r²SCAN predicts that an isolated In solute atom in Hf3Ge2 (#127) has a heat of solution of indium on the germanium sublattice of 0.75 eV, an enthalpy of solution of In substituting for Ge at the solubility limit of 0.90 eV, a volume change per In atom substituting for Ge of 8.3 Å3 and an In_Ge–vacancy binding energy of -0.09 eV.